Relaxed structures from a DFT study of interstitial B at the 30° Shockley partial in C (Fd-3m)

They can include metastable forms and reference structures, such as a clean host or a free molecule. Learned potentials proposed many of the starting structures, and made any amorphous part.

The defect in the perfect supercell (BC576, charge +1), relaxed in r2SCAN:
577
Lattice="13.0796 -12.3316 0 13.0796 12.3316 0 0 0 10.0687" pbc="T T T"
C 13.081 -10.789 -0.001
C 14.531 -10.28 0.002
C 14.527 -8.739 0.004
C 11.625 -8.219 0
C 15.976 -8.231 0.007
C 11.623 -6.679 0.002
C 15.969 -6.691 0.011
C 8.719 -6.165 0
C 13.074 -6.167 0.004
C 17.412 -6.186 0.018
C 8.719 -4.624 0.001
C 13.073 -4.625 0.004
C 17.382 -4.636 0.035
C 5.815 -4.111 0
C 10.171 -4.111 0.002
C 14.523 -4.112 0.006
C 5.815 -2.571 0.001
C 10.172 -2.57 0.003
C 14.528 -2.57 0.003
C 2.91 -2.057 -0.001
C 7.267 -2.057 0.002
C 11.625 -2.057 0.003
C 15.982 -2.056 0.003
C 2.908 -0.517 0
C 7.267 -0.517 0.004
C 11.626 -0.516 0.003
C 15.985 -0.515 0.001
C 4.36 -0.006 0.003
C 8.72 -0.004 0.004
C 13.079 -0.002 0.002
C 4.356 1.533 0.005
C 8.72 1.536 0.007
C 13.08 1.54 0.002
C 5.809 2.043 0.008
C 10.174 2.05 0.005
C 14.533 2.054 0.001
C 5.802 3.577 0.012
C 10.175 3.589 0.009
C 14.534 3.595 0.001
C 7.258 4.083 0.019
C 11.628 4.107 0.004
C 15.987 4.11 -0.001
C 7.248 5.605 0.031
C 11.63 5.649 0.004
C 15.988 5.651 -0.001
C 13.083 6.164 0.001
C 17.442 7.707 -0.001
C 10.179 8.213 0.008
C 18.805 -4.134 0.053
C 8.735 6.089 0.065
C 8.771 7.598 0.191
C 22.531 -2.054 1.25
C 19.621 -0.001 1.249
C 12.353 -10.275 1.257
C 12.35 -8.735 1.259
C 16.706 -8.743 1.266
C 9.446 -8.219 1.257
C 13.801 -8.224 1.262
C 9.445 -6.678 1.258
C 13.798 -6.682 1.264
C 18.151 -6.694 1.275
C 6.54 -6.165 1.257
C 10.897 -6.165 1.26
C 15.246 -6.171 1.268
C 6.541 -4.625 1.258
C 10.896 -4.624 1.261
C 15.239 -4.628 1.272
C 19.591 -4.642 1.301
C 7.993 -4.111 1.259
C 12.348 -4.111 1.262
C 16.68 -4.116 1.28
C 21.068 -4.13 1.341
C 3.636 -2.571 1.258
C 7.993 -2.571 1.261
C 12.35 -2.57 1.262
C 16.705 -2.572 1.262
C 21.082 -2.581 1.251
C 5.088 -2.058 1.26
C 9.446 -2.057 1.262
C 13.803 -2.056 1.262
C 18.165 -2.059 1.258
C 0.73 -0.514 1.257
C 5.087 -0.518 1.261
C 9.447 -0.517 1.263
C 13.805 -0.515 1.261
C 18.166 -0.516 1.254
C 22.529 -0.51 1.251
C 2.182 -0.002 1.259
C 6.54 -0.006 1.263
C 10.9 -0.003 1.262
C 15.259 -0.001 1.259
C 23.983 0.003 1.253
C 2.179 1.538 1.261
C 6.538 1.532 1.266
C 10.901 1.537 1.264
C 15.26 1.54 1.259
C 19.62 1.543 1.252
C 23.98 1.545 1.255
C 3.63 2.049 1.263
C 7.993 2.043 1.269
C 12.354 2.052 1.262
C 16.713 2.055 1.257
C 21.073 2.059 1.253
C 7.992 3.577 1.275
C 12.355 3.593 1.262
C 16.714 3.596 1.257
C 21.072 3.6 1.255
C 5.078 4.098 1.27
C 9.454 4.081 1.282
C 13.808 4.108 1.26
C 18.166 4.112 1.256
C 9.46 5.603 1.298
C 13.81 5.65 1.259
C 18.167 5.652 1.257
C 6.525 6.145 1.283
C 10.907 6.154 1.267
C 15.263 6.165 1.258
C 10.915 7.705 1.263
C 15.264 7.706 1.257
C 12.363 8.219 1.259
C 16.716 8.22 1.257
C 12.359 9.763 1.254
C 13.811 10.276 1.255
C 13.08 -10.79 2.516
C 14.532 -10.278 2.519
C 10.172 -8.733 2.515
C 14.529 -8.738 2.521
C 11.624 -8.22 2.517
C 15.981 -8.226 2.524
C 7.266 -6.678 2.515
C 11.622 -6.68 2.519
C 15.977 -6.685 2.526
C 8.719 -6.165 2.517
C 13.073 -6.167 2.522
C 17.428 -6.173 2.53
C 8.719 -4.624 2.518
C 13.071 -4.625 2.523
C 17.422 -4.63 2.533
C 5.815 -4.111 2.517
C 10.171 -4.111 2.519
C 14.52 -4.112 2.526
C 18.876 -4.118 2.54
C 5.815 -2.571 2.518
C 10.172 -2.57 2.52
C 14.528 -2.57 2.521
C 18.89 -2.572 2.517
C 23.259 -2.568 2.509
C 2.911 -2.057 2.516
C 7.267 -2.058 2.519
C 11.625 -2.056 2.521
C 15.982 -2.055 2.52
C 20.345 -2.055 2.504
C 2.909 -0.516 2.517
C 7.267 -0.518 2.521
C 11.626 -0.516 2.521
C 15.985 -0.514 2.518
C 20.347 -0.512 2.506
C 24.71 -0.512 2.511
C 0.003 0.001 2.514
C 4.361 -0.004 2.519
C 8.72 -0.005 2.523
C 13.079 -0.002 2.52
C 17.439 0 2.514
C 21.801 0.004 2.508
C 4.359 1.536 2.522
C 8.721 1.533 2.526
C 13.081 1.539 2.52
C 17.439 1.542 2.514
C 21.8 1.545 2.511
C 5.812 2.048 2.524
C 10.176 2.044 2.528
C 14.533 2.054 2.518
C 18.892 2.057 2.511
C 23.253 2.058 2.513
C 5.809 3.587 2.528
C 10.179 3.579 2.532
C 14.535 3.595 2.518
C 18.893 3.599 2.513
C 7.264 4.098 2.531
C 11.63 4.103 2.523
C 15.987 4.11 2.516
C 20.346 4.113 2.514
C 7.262 5.638 2.537
C 11.634 5.646 2.523
C 15.989 5.651 2.516
C 8.72 6.148 2.542
C 13.086 6.163 2.519
C 17.441 6.166 2.515
C 13.09 7.706 2.515
C 17.443 7.707 2.515
C 10.18 8.22 2.52
C 14.54 8.22 2.515
C 14.539 9.762 2.514
C 11.633 10.278 2.51
C 8.721 7.697 2.559
C 12.354 -10.275 3.773
C 12.351 -8.734 3.776
C 16.709 -8.739 3.782
C 9.445 -8.218 3.773
C 13.803 -8.222 3.778
C 9.444 -6.678 3.775
C 13.801 -6.681 3.78
C 18.16 -6.685 3.787
C 6.54 -6.165 3.774
C 10.896 -6.165 3.777
C 15.252 -6.168 3.783
C 6.541 -4.625 3.775
C 10.896 -4.624 3.778
C 15.25 -4.627 3.784
C 19.614 -4.629 3.79
C 7.993 -4.111 3.777
C 12.347 -4.111 3.78
C 16.703 -4.113 3.786
C 21.073 -4.111 3.78
C 3.638 -2.57 3.774
C 7.993 -2.571 3.778
C 12.35 -2.57 3.779
C 16.709 -2.57 3.778
C 21.076 -2.564 3.76
C 5.089 -2.057 3.776
C 9.446 -2.057 3.779
C 13.803 -2.056 3.779
C 18.163 -2.054 3.774
C 22.531 -2.049 3.762
C 0.731 -0.513 3.772
C 5.088 -0.517 3.778
C 9.447 -0.517 3.781
C 13.805 -0.515 3.778
C 18.165 -0.512 3.772
C 22.529 -0.508 3.765
C 2.183 -0.001 3.775
C 6.541 -0.004 3.78
C 10.9 -0.004 3.782
C 15.258 0 3.776
C 19.618 0.007 3.763
C 23.983 0.004 3.768
C 2.18 1.54 3.777
C 6.54 1.536 3.782
C 10.902 1.535 3.784
C 15.26 1.541 3.776
C 19.619 1.547 3.767
C 23.981 1.545 3.771
C 7.993 2.049 3.784
C 3.633 2.052 3.78
C 12.355 2.052 3.78
C 16.712 2.055 3.773
C 21.073 2.06 3.768
C 7.993 3.589 3.788
C 12.357 3.592 3.78
C 16.713 3.597 3.774
C 21.072 3.601 3.771
C 5.083 4.105 3.785
C 9.449 4.101 3.788
C 13.809 4.108 3.777
C 18.166 4.113 3.772
C 9.45 5.641 3.79
C 13.812 5.649 3.776
C 18.167 5.653 3.773
C 6.535 6.159 3.79
C 10.905 6.162 3.779
C 15.264 6.164 3.775
C 10.913 7.707 3.77
C 15.268 7.706 3.772
C 12.365 8.222 3.77
C 16.718 8.22 3.774
C 12.362 9.764 3.768
C 13.814 10.277 3.771
C 13.082 -10.788 5.032
C 14.534 -10.276 5.035
C 10.173 -8.731 5.031
C 14.531 -8.736 5.037
C 11.625 -8.219 5.034
C 15.983 -8.224 5.039
C 7.266 -6.677 5.032
C 11.623 -6.679 5.035
C 15.98 -6.682 5.041
C 8.719 -6.164 5.034
C 13.075 -6.166 5.037
C 17.433 -6.169 5.043
C 8.719 -4.624 5.035
C 13.074 -4.625 5.038
C 17.432 -4.627 5.043
C 5.815 -4.111 5.034
C 10.171 -4.111 5.037
C 14.525 -4.112 5.039
C 18.888 -4.11 5.043
C 5.815 -2.57 5.035
C 10.172 -2.57 5.038
C 14.529 -2.57 5.038
C 18.892 -2.566 5.031
C 23.265 -2.56 5.017
C 2.913 -2.055 5.032
C 7.267 -2.057 5.037
C 11.625 -2.057 5.038
C 15.983 -2.055 5.036
C 20.345 -2.036 5.005
C 2.911 -0.514 5.034
C 7.267 -0.517 5.038
C 11.626 -0.516 5.039
C 15.985 -0.514 5.034
C 20.345 -0.498 5.016
C 24.713 -0.508 5.026
C 0.006 0.004 5.029
C 4.362 -0.002 5.036
C 8.72 -0.003 5.04
C 13.079 -0.002 5.038
C 17.437 0.002 5.031
C 21.802 0.012 5.021
C 4.36 1.539 5.038
C 8.72 1.538 5.042
C 13.081 1.539 5.038
C 17.439 1.544 5.031
C 21.801 1.55 5.026
C 5.813 2.051 5.04
C 10.174 2.052 5.043
C 14.534 2.054 5.036
C 18.89 2.064 5.026
C 23.254 2.061 5.029
C 5.811 3.592 5.043
C 10.175 3.594 5.044
C 14.535 3.595 5.035
C 18.892 3.602 5.029
C 7.265 4.106 5.045
C 11.629 4.108 5.039
C 15.988 4.11 5.034
C 20.345 4.115 5.03
C 7.265 5.647 5.046
C 11.633 5.649 5.035
C 15.989 5.651 5.033
C 8.72 6.164 5.041
C 13.087 6.164 5.033
C 17.441 6.166 5.033
C 8.728 7.711 5.005
C 13.099 7.707 5.025
C 17.443 7.707 5.033
C 10.19 8.227 5.017
C 14.546 8.221 5.028
C 14.543 9.763 5.029
C 11.639 10.283 5.023
C 21.079 -4.083 6.211
C 21.077 -2.535 6.242
C 12.356 -10.272 6.29
C 12.352 -8.732 6.292
C 16.709 -8.738 6.298
C 9.446 -8.216 6.29
C 13.804 -8.221 6.294
C 9.445 -6.677 6.292
C 13.801 -6.68 6.295
C 18.159 -6.684 6.301
C 6.54 -6.165 6.292
C 10.897 -6.165 6.294
C 15.252 -6.169 6.297
C 6.54 -4.624 6.293
C 10.897 -4.624 6.295
C 15.25 -4.626 6.296
C 19.623 -4.627 6.3
C 7.993 -4.111 6.294
C 12.349 -4.111 6.296
C 16.7 -4.113 6.297
C 3.637 -2.57 6.292
C 7.993 -2.57 6.295
C 12.351 -2.57 6.296
C 16.709 -2.57 6.295
C 5.089 -2.057 6.294
C 9.446 -2.057 6.296
C 13.804 -2.056 6.296
C 18.165 -2.054 6.29
C 22.542 -2.034 6.267
C 0.735 -0.51 6.288
C 5.088 -0.516 6.295
C 9.447 -0.516 6.297
C 13.806 -0.515 6.295
C 18.165 -0.508 6.288
C 22.535 -0.496 6.277
C 2.185 0.001 6.291
C 6.541 -0.003 6.297
C 10.9 -0.002 6.298
C 15.259 0 6.294
C 19.614 0.025 6.272
C 23.989 0.012 6.283
C 2.181 1.541 6.293
C 6.54 1.538 6.298
C 10.9 1.539 6.299
C 15.26 1.541 6.293
C 19.616 1.557 6.281
C 23.984 1.55 6.286
C 3.633 2.053 6.296
C 7.993 2.052 6.301
C 12.354 2.053 6.297
C 16.713 2.056 6.291
C 21.073 2.066 6.284
C 7.992 3.595 6.303
C 12.355 3.595 6.296
C 16.713 3.597 6.292
C 21.073 3.603 6.288
C 5.083 4.106 6.3
C 9.446 4.111 6.303
C 13.808 4.109 6.294
C 18.166 4.112 6.29
C 9.448 5.658 6.303
C 13.811 5.651 6.293
C 18.167 5.653 6.292
C 6.536 6.164 6.302
C 10.91 6.167 6.293
C 15.263 6.165 6.292
C 10.947 7.713 6.263
C 15.266 7.707 6.291
C 12.384 8.225 6.276
C 16.717 8.22 6.292
C 12.374 9.77 6.279
C 13.82 10.28 6.285
C 8.823 7.765 7.399
C 13.084 -10.785 7.549
C 10.174 -8.728 7.548
C 23.301 -2.533 7.52
C 20.337 -1.98 7.482
C 20.34 -0.468 7.52
C 24.723 -0.497 7.541
C 0.01 0.008 7.546
C 17.438 0.001 7.549
C 21.809 0.026 7.534
C 17.439 1.543 7.549
C 21.803 1.557 7.542
C 18.892 2.06 7.546
C 23.258 2.066 7.546
C 18.892 3.6 7.549
C 20.346 4.114 7.548
C 13.09 7.707 7.547
C 10.261 8.248 7.496
C 14.54 8.221 7.55
C 14.54 9.763 7.548
C 11.656 10.296 7.534
C 14.534 -10.276 7.551
C 14.53 -8.736 7.553
C 11.626 -8.217 7.551
C 15.979 -8.228 7.556
C 7.266 -6.678 7.55
C 11.624 -6.678 7.552
C 15.975 -6.686 7.556
C 8.719 -6.165 7.551
C 13.075 -6.166 7.554
C 17.424 -6.179 7.558
C 8.719 -4.624 7.552
C 13.074 -4.625 7.554
C 17.419 -4.629 7.551
C 5.815 -4.111 7.552
C 10.171 -4.111 7.553
C 14.525 -4.112 7.555
C 18.873 -4.122 7.563
C 5.815 -2.571 7.552
C 10.172 -2.57 7.554
C 14.529 -2.57 7.554
C 18.895 -2.564 7.553
C 2.911 -2.056 7.55
C 7.267 -2.057 7.554
C 11.625 -2.056 7.555
C 15.983 -2.056 7.553
C 2.909 -0.515 7.551
C 7.267 -0.516 7.555
C 11.626 -0.516 7.555
C 15.985 -0.514 7.552
C 4.361 -0.003 7.553
C 8.72 -0.003 7.556
C 13.079 -0.001 7.554
C 4.358 1.537 7.555
C 8.72 1.538 7.558
C 13.08 1.54 7.554
C 5.812 2.049 7.556
C 10.173 2.053 7.558
C 14.533 2.054 7.553
C 5.806 3.589 7.559
C 10.173 3.596 7.559
C 14.534 3.596 7.552
C 7.264 4.107 7.562
C 11.628 4.109 7.555
C 15.987 4.11 7.551
C 7.25 5.655 7.566
C 11.631 5.651 7.553
C 15.989 5.651 7.551
C 8.716 6.188 7.569
C 13.085 6.165 7.552
C 17.441 6.166 7.551
C 17.442 7.707 7.551
C 21.337 -3.737 8.37
C 21.137 -2.4 8.71
C 12.359 -10.268 8.808
C 16.698 -8.754 8.816
C 12.354 -8.73 8.81
C 9.446 -8.218 8.808
C 13.804 -8.221 8.812
C 9.445 -6.678 8.81
C 13.801 -6.681 8.814
C 18.122 -6.732 8.824
C 6.54 -6.165 8.809
C 10.898 -6.165 8.811
C 15.251 -6.17 8.816
C 6.541 -4.625 8.81
C 10.897 -4.624 8.812
C 15.247 -4.627 8.815
C 7.993 -4.111 8.811
C 12.349 -4.111 8.813
C 16.695 -4.114 8.819
C 3.636 -2.57 8.809
C 7.993 -2.57 8.812
C 12.351 -2.57 8.813
C 16.707 -2.572 8.812
C 5.088 -2.057 8.811
C 9.446 -2.057 8.813
C 13.804 -2.056 8.813
C 18.164 -2.056 8.808
C 22.596 -1.975 8.781
C 0.731 -0.513 8.807
C 5.087 -0.517 8.812
C 9.447 -0.516 8.814
C 13.806 -0.515 8.812
C 18.166 -0.513 8.807
C 22.558 -0.465 8.797
C 2.181 -0.003 8.81
C 6.54 -0.004 8.814
C 10.9 -0.002 8.814
C 15.259 -0.001 8.811
C 19.618 0.008 8.799
C 24.001 0.027 8.802
C 2.177 1.536 8.811
C 6.538 1.536 8.816
C 10.9 1.538 8.815
C 15.26 1.541 8.81
C 19.619 1.548 8.805
C 23.99 1.558 8.805
C 3.626 2.044 8.814
C 7.992 2.05 8.817
C 12.354 2.053 8.813
C 16.713 2.055 8.809
C 21.074 2.062 8.805
C 7.991 3.59 8.82
C 12.354 3.595 8.813
C 16.713 3.597 8.809
C 21.073 3.601 8.807
C 5.063 4.079 8.82
C 9.445 4.107 8.818
C 13.808 4.109 8.811
C 18.166 4.112 8.808
C 9.449 5.654 8.829
C 13.809 5.651 8.81
C 18.167 5.652 8.809
C 6.47 6.085 8.834
C 10.903 6.165 8.813
C 15.262 6.165 8.809
C 10.906 7.706 8.801
C 15.264 7.707 8.809
C 12.361 8.223 8.807
C 16.716 8.22 8.809
C 12.362 9.767 8.803
C 13.813 10.277 8.807
C 19.407 -4.74 8.872
B 20.781 -4.511 9.286
C 20.357 -2.068 10.046
C 10.173 -8.731 10.067
C 7.266 -6.678 10.067
C 18.885 -2.584 10.061
C 23.255 -2.56 10.06
C 20.35 -0.513 10.057
C 24.713 -0.507 10.064
C 0.005 0.001 10.066
C 17.439 -0.001 10.067
C 21.808 0.009 10.061
C 17.44 1.542 10.066
C 21.801 1.549 10.064
C 18.893 2.058 10.064
C 23.256 2.061 10.065
C 18.893 3.599 10.066
C 20.346 4.113 10.066
C 17.441 6.166 10.067
C 13.086 7.706 10.067
C 14.538 8.22 10.067
C 14.537 9.762 10.066
C 11.634 10.279 10.062
